Simulation summary

compound & symmetry & system & functional & result \\
\hline
monoclinic PtIr3GeSi3 & Pm, No. 6 & uniaxial [010] strain of +0.8% & MACE-MPA-0 (machine-learned potential) & strain energy per atom 0.386 meV/atom; stress along the uniaxial loading direction (positive for tension) 1.025 GPa \\
WMoSe4 & P-6m2 & +1.5% biaxial strain in the (0001) plane & PET-OMAD-S+D3(BJ) (machine-learned potential) & strain energy per atom 6.342 meV/atom; mean in-plane stress σ∥ (positive = tensile) 3.523 GPa \\
orthorhombic Ti4MoCN4 & Imm2, No. 44 & under uniaxial strain of +2.25% in the [010] direction, other dimensions fixed & SevenNet-0 (machine-learned potential) & strain energy per atom 7.639 meV/atom; stress along the uniaxial loading direction (positive for tension) 10.60 GPa \\
tetragonal barium tin tetrafluoride & - & uniaxial [110] strain of +2% & PBE+D3(BJ) & strain energy per atom 0.810 meV/atom; stress along the uniaxial loading direction (positive for tension) 0.738 GPa \\
trigonal Ga2AlP3 & P3m1, No. 156 & +2.4% (0001) biaxial strain & PBE+D4 & strain energy per atom 13.64 meV/atom; mean in-plane stress σ∥ (positive = tensile) 4.356 GPa \\
Zn3SeTe2 & Cmc21 & +3% biaxial strain in the (001) plane & SevenNet-l3i5 (machine-learned potential) & strain energy per atom 13.86 meV/atom; mean in-plane stress σ∥ (positive = tensile) 2.552 GPa \\
moissanite-6H (carborundum) & - & +1.5% (0001) biaxial strain & PET-OMAD-S+D3(BJ) (machine-learned potential) & strain energy per atom 8.141 meV/atom; mean in-plane stress σ∥ (positive = tensile) 8.298 GPa \\
tetragonal Ga2AlPAs2 & I-4m2, No. 119 & +1% (001) biaxial strain & PET-MAD-S 1.6 (machine-learned potential) & strain energy per atom 1.502 meV/atom; mean in-plane stress σ∥ (positive = tensile) 1.086 GPa \\
monoclinic In3Ga2AlP6 & Cm, No. 8 & uniaxial [100] strain of +1% & PET-MAD-S 1.6+D3(BJ) (machine-learned potential) & strain energy per atom 0.859 meV/atom; stress along the uniaxial loading direction (positive for tension) 1.217 GPa \\
monoclinic TaW6Mo & P2/m, No. 10 & +2% (001) biaxial strain, out-of-plane dimension fixed & PET-OMAD-S (machine-learned potential) & strain energy per atom 23.37 meV/atom; mean in-plane stress σ∥ (positive = tensile) 11.34 GPa \\
tetragonal SrZrO3 & I4/mcm & -1.6% uniaxial strain along [001] & MACE-MPA-0 (machine-learned potential) & strain energy per atom 3.441 meV/atom; stress along the uniaxial loading direction (positive for tension) -4.866 GPa \\
orthorhombic Li8SiGeO8 & Amm2, No. 38 & uniaxial [010] strain of +0.8% & PET-OMAD-S (machine-learned potential) & strain energy per atom 0.253 meV/atom; stress along the uniaxial loading direction (positive for tension) 1.117 GPa \\
hexagonal Ti2AlN & P63/mmc, No. 194 & -2.4% (0001) biaxial strain, out-of-plane dimension fixed & SevenNet-0 (machine-learned potential) & strain energy per atom 16.05 meV/atom; mean in-plane stress σ∥ (positive = tensile) -8.614 GPa \\
orthorhombic FeCoPtNi & Pmmm, No. 47 & -1% (001) biaxial strain & EAM (force field) & strain energy per atom 0.978 meV/atom; mean in-plane stress σ∥ (positive = tensile) -1.389 GPa \\
Ruddlesden-Popper dibarium stannate & - & +1.5% (001) biaxial strain & rigid-ion Morse (force field) & strain energy per atom 4.656 meV/atom; mean in-plane stress σ∥ (positive = tensile) 2.934 GPa \\
hexagonal tungsten dinitride & P-6m2, No. 187 & uniaxial [1-100] strain of +2% & DFT-PBEsol & strain energy per atom 6.017 meV/atom; stress along the uniaxial loading direction (positive for tension) 10.19 GPa \\